DFT results

1. Sc2S5 [Cc]: r²SCAN+rVV10 calculated density 2.78 g/cm^3, decomposition energy (negative if stable) 201 meV per atom, E_coh 4.78 eV atom⁻¹
2. NbV3Pd8 [Pmmm]: r²SCAN calculated density 10.29 g/cm^3, decomposition energy (negative if stable) 9 meV per atom, E_coh 4.78 eV atom⁻¹, DOS(E_F) 0.63 per eV per atom
3. LiCoSi [Pnma]: r²SCAN calculated density 4.79 g/cm^3, decomposition energy (negative if stable) 161 meV per atom, E_coh 3.86 eV atom⁻¹, DOS(E_F) 0.25 per eV per atom
4. Al2TiS4 [I-42d]: r²SCAN+rVV10 calculated density 3.03 g/cm^3, decomposition energy (negative if stable) 47 meV per atom, E_coh 4.87 eV atom⁻¹, DOS(E_F) 0.08 per eV per atom
5. Ag3InHfO5 [P-31m]: r²SCAN calculated density 7.73 g/cm^3, decomposition energy (negative if stable) 23 meV per atom, E_coh 4.82 eV atom⁻¹
6. Ni2Sc2O5 [P-1]: r²SCAN+U calculated density 5.25 g/cm^3, decomposition energy (negative if stable) 61 meV per atom
7. PrPtSi [P-6m2], spin-paired calculation: r²SCAN calculated density 9.21 g/cm^3, DOS(E_F) 0.644 per eV per atom
8. In2CrTe6 [P1]: r²SCAN+rVV10 calculated density 6.06 g/cm^3, decomposition energy (negative if stable) 46 meV per atom, E_coh 2.99 eV atom⁻¹
9. Mo5N4 [Pnma], no spin: r²SCAN calculated density 9.22 g/cm^3, E_coh 5.72 eV atom⁻¹, DOS(E_F) 0.398 per eV per atom
10. Ir2SiO7 [P2]: r²SCAN+rVV10 calculated density 7.63 g/cm^3, decomposition energy (negative if stable) 74 meV per atom, E_coh 5.44 eV atom⁻¹, DOS(E_F) 0.35 per eV per atom
11. W9Si [P4/mmm]: r²SCAN calculated density 17.99 g/cm^3, decomposition energy (negative if stable) 1 meV per atom, E_coh 7.68 eV atom⁻¹, DOS(E_F) 0.35 per eV per atom
12. GdV [C2/c]: r²SCAN calculated density 7.22 g/cm^3, decomposition energy (negative if stable) 48 meV per atom, E_coh 4.30 eV atom⁻¹, DOS(E_F) 0.96 per eV per atom
13. Y2ZrN2S2 [P2_1/m]: r²SCAN+rVV10 calculated density 4.71 g/cm^3, E_coh 6.51 eV atom⁻¹
14. SbO(AsO4) [C2/c], no spin: r²SCAN+rVV10 calculated density 4.97 g/cm^3, E_coh 4.30 eV atom⁻¹
15. Cr6Ru [I4/mmm]: r²SCAN calculated density 7.57 g/cm^3, decomposition energy (negative if stable) 70 meV per atom, E_coh 3.82 eV atom⁻¹, DOS(E_F) 0.51 per eV per atom
16. Ag2NbSbO6 [R3]: r²SCAN calculated density 6.39 g/cm^3, E_coh 4.74 eV atom⁻¹
17. Cu2VO5 [P-1]: r²SCAN calculated density 4.89 g/cm^3, decomposition energy (negative if stable) 65 meV per atom, E_coh 4.76 eV atom⁻¹
18. Fe2Al5 [P4/mmm]: r²SCAN calculated density 4.07 g/cm^3, decomposition energy (negative if stable) 116 meV per atom, E_coh 4.02 eV atom⁻¹, DOS(E_F) 0.36 per eV per atom; vs experiment: Fe2Al5 (orthorhombic, Cmcm): density 4.11 g/cm³
19. CdAlGeAs3 [Pc]: r²SCAN+rVV10 calculated density 5.01 g/cm^3, decomposition energy (negative if stable) 15 meV per atom, E_coh 3.33 eV atom⁻¹
20. Mo3TcO11 [Cm]: r²SCAN+U calculated density 4.13 g/cm^3, decomposition energy (negative if stable) 21 meV per atom
21. ScW4B [Pmmn]: r²SCAN calculated density 14.39 g/cm^3, decomposition energy (negative if stable) 45 meV per atom, E_coh 7.20 eV atom⁻¹, DOS(E_F) 0.40 per eV per atom
22. ReB2-type ruthenium diboride: r²SCAN calculated density 7.66 g/cm^3, E_coh 6.52 eV atom⁻¹, DOS(E_F) 0.345 per eV per atom; vs experiment: RuB2 (Pmmn): density 7.567 g/cm³ (X-ray)
23. Ag3AlP2 [I-42d]: r²SCAN+rVV10 calculated density 6.33 g/cm^3, decomposition energy (negative if stable) 214 meV per atom, E_coh 3.43 eV atom⁻¹
24. Sr3Sc3Sb4 [P2_1/m]: r²SCAN calculated density 4.51 g/cm^3, decomposition energy (negative if stable) 132 meV per atom, E_coh 3.77 eV atom⁻¹, DOS(E_F) 0.36 per eV per atom